* ScHf5N3 [C2/m], (310) surface: DFT-r2SCAN γ_surf 2.44 J m-2